Calculated properties

Calculations on a neutral Al monovacancy (site 2 of 4) in InAl$_{4}$P$_{5}$ in Cm (30 atoms/cell) with PBE (remark: doubtful: the moment doesn't fit the electron count, so bands are partly filled on this k-mesh) yield a net spin moment of the cell of 1.379 μB and a largest spin moment on one atom of 0.201 μB. With PBEsol+D3, we obtain for a Ge-on-Sb substitution (next to 4 Ga) in In$_{3}$Ga$_{3}$As$_{4}$Sb$_{2}$ in P3m1 (1 out of 6) (remark: doubtful) a net spin moment of the cell of 0.110 μB and a largest spin moment on one atom of 0.011 μB. With PBE+D3(BJ), we obtain for a neutral Zr monovacancy in HfZrSe$_{4}$ in P-3m1 (24 atoms/cell) a net spin moment of the cell of 2.024 μB and a largest spin moment on one atom of 0.201 μB. With LDA, we obtain for a neutral Se vacancy (next to 3 Ti) in TiSn2S4Se2 in P3m1 (36-atom cell) (remark: doubtful: the moment doesn't fit the electron count, so bands are partly filled on this k-mesh) a net spin moment of the cell of 1.875 μB and a largest spin moment on one atom of 0.636 μB. Calculations on a neutral interstitial F atom in Ge$_{3}$N$_{4}$ in I-43d (28 atoms/cell) with mBJ yield a net spin moment of the cell of 1 μB and a largest spin moment on one atom of 0.142 μB. Calculations on a neutral Si monovacancy (next to 4 Sn) in Sn$_{2}$SiGe$_{3}$ in P3m1 (36 atoms/cell) with PBEsol (remark: doubtful) yield a net spin moment of the cell of 0.170 μB and a largest spin moment on one atom of 0.015 μB. With PBEsol, we obtain for an In-on-Mg substitution (4-fold site) in Mg$_{2}$Hf$_{3}$O$_{8}$ in P6$_{3}$mc (1 out of 4) (remark: doubtful) a net spin moment of the cell of 0.123 μB and a largest spin moment on one atom of 0.040 μB. Calculations on a neutral Te-on-Cd antisite in CdHgTe$_{2}$ in R3m (28 atoms/cell) with PBE (remark: doubtful) yield a net spin moment of the cell of 0.248 μB and a largest spin moment on one atom of 0.062 μB. With AM05, we obtain for a Sn-on-Sb substitution in hexagonal Rb$_{3}$Sb (1 out of 6) (remark: doubtful: the moment doesn't fit the electron count, so bands are partly filled on this k-mesh) a net spin moment of the cell of 1.25 μB and a largest spin moment on one atom of 0.672 μB. Calculations on a neutral N monovacancy (site 2 of 8) in In$_{3}$Al$_{5}$N$_{8}$ in P3m1 (48 atoms/cell) with PBEsol yield a net spin moment of the cell of 1 μB and a largest spin moment on one atom of 0.150 μB. With LDA, we obtain for a neutral Pb-on-S antisite in galena (PbS) in Fm-3m (54-atom cell) (remark: doubtful: the moment doesn't fit the electron count, so bands are partly filled on this k-mesh) a net spin moment of the cell of 0.977 μB and a largest spin moment on one atom of 0.485 μB. With r2SCAN, we obtain for a neutral B monovacancy in zinc-blende BP in F-43m (54 atoms/cell) (remark: doubtful) a net spin moment of the cell of 0.185 μB and a largest spin moment on one atom of 0.013 μB. Calculations on a neutral P monovacancy (site 2 of 2) in LaYP$_{2}$O$_{8}$ in I-4m2 (36 atoms/cell) with r2SCAN yield a net spin moment of the cell of 5 μB. Calculations on a neutral As monovacancy in GaInAsSb in R3m (28 atoms/cell) with PBE (remark: doubtful) yield a net spin moment of the cell of 0.135 μB and a largest spin moment on one atom of 0.013 μB. With r²SCAN+D3(BJ), we obtain for a neutral Ga-on-Mg antisite in Mg$_{2}$GaAl$_{3}$O$_{8}$ in R-3m (28 atoms/cell) (remark: doubtful) a net spin moment of the cell of 0.440 μB and a largest spin moment on one atom of 0.065 μB. With optB88-vdW, we obtain for a Cl-on-Se substitution (site 1 of 4) in HfSSe in P3m1 (Cl doping level: 25%) (remark: doubtful) a net spin moment of the cell of 0.171 μB and a largest spin moment on one atom of 0.118 μB. Calculations on a neutral F vacancy in CsKNiF6 in F-43m (36-atom cell) with PBEsol yield a net spin moment of the cell of 1 μB and a largest spin moment on one atom of 0.731 μB. With PBEsol, we obtain for La substituting for Mg (site 2 of 2) in MgZnO2 in P3m1 (25% La) (remark: doubtful) a net spin moment of the cell of 0.470 μB and a largest spin moment on one atom of 0.187 μB. Calculations on a neutral Sc monovacancy in ScInN$_{2}$ in R-3m (-2% biaxial strain in the (0001) plane (cubic {111}), 28-atom supercell) with PBEsol yield a net spin moment of the cell of 0.964 μB and a largest spin moment on one atom of 0.070 μB. With PBEsol, we obtain for a Nb-on-Hf substitution (6-fold site) in Sr$_{2}$Hf$_{7}$O$_{16}$ in R-3 (1 out of 7) a net spin moment of the cell of 1 μB and a largest spin moment on one atom of 0.642 μB. Calculations on a neutral N monovacancy (next to 3 Al and 1 Sc) in ScAlN$_{2}$ in P3m1 (36 atoms/cell) with PBE yield a net spin moment of the cell of 1 μB and a largest spin moment on one atom of 0.097 μB. With AM05, we obtain for a neutral Ga vacancy (4-fold site) in beta-Ga2O3 in C2/m (30-atom cell) a net spin moment of the cell of 3 μB and a largest spin moment on one atom of 0.788 μB. Calculations on a Zn-on-Na substitution in NaLiNb$_{2}$O$_{6}$ in R3 (1 out of 4) with PBEsol (remark: doubtful) yield a net spin moment of the cell of 0.323 μB and a largest spin moment on one atom of 0.066 μB. With PBE, we obtain for an Ag-on-Cd substitution in CdZnSSe in Pmm2 (1 out of 8) (remark: doubtful: the moment doesn't fit the electron count, so bands are partly filled on this k-mesh) a net spin moment of the cell of 0.629 μB and a largest spin moment on one atom of 0.087 μB. With PBE, we obtain for a neutral Ga-on-P antisite in CuAu-ordered InGaP$_{2}$ (32 atoms/cell) (remark: doubtful) a net spin moment of the cell of 0.210 μB and a largest spin moment on one atom of 0.031 μB. Calculations on N substituting for O (next to 1 Zr) in Pb2ZrTiO6 in P4mm (1 in 18) with PBEsol (remark: doubtful: the moment doesn't fit the electron count, so bands are partly filled on this k-mesh) yield a net spin moment of the cell of 0.558 μB and a largest spin moment on one atom of 0.274 μB. With PBEsol, we obtain for a neutral interstitial H atom in InAl$_{2}$As$_{2}$Sb in Imm2 (30 atoms/cell) (remark: doubtful) a net spin moment of the cell of 0.101 μB and a largest spin moment on one atom of 0.002 μB. With PBE+D3, we obtain for Na substituting for Mg (next to 6 Br) in Mg2Br3I in P3m1 (1 in 8) (remark: doubtful: the moment doesn't fit the electron count, so bands are partly filled on this k-mesh) a net spin moment of the cell of 0.555 μB and a largest spin moment on one atom of 0.071 μB. With PBEsol, we obtain for a neutral O interstitial in MgNiO$_{2}$ in R-3m (28 atoms/cell) a net spin moment of the cell of 14 μB and a largest spin moment on one atom of 1.522 μB. Calculations on a P-on-S substitution (site 2 of 3) in ZrSnS$_{3}$Se in P3m1 (1 out of 12) with r²SCAN+D3(BJ) (remark: doubtful) yield a net spin moment of the cell of 0.132 μB and a largest spin moment on one atom of 0.022 μB. With PBEsol, we obtain for a neutral Zr monovacancy in HfZrO$_{4}$ in P-4m2 (24 atoms/cell) a net spin moment of the cell of 4 μB and a largest spin moment on one atom of 0.692 μB. Calculations on a neutral Mg monovacancy in Mg$_{3}$ZnO$_{4}$ in Pm-3m (32 atoms/cell) with PBE (remark: doubtful: the moment doesn't fit the electron count, so bands are partly filled on this k-mesh) yield a net spin moment of the cell of 0.972 μB and a largest spin moment on one atom of 0.068 μB.